{"compound": "monoclinic Li2Ni3MnO6", "space_group": "C2", "method": "r²SCAN+U", "bulk modulus [GPa]": 162}
{"compound": "(10-17)-oriented rhombohedral Mg5SeS4 surface", "space_group": "R-3m", "method": "r2SCAN", "surface energy [J/m2]": 0.55}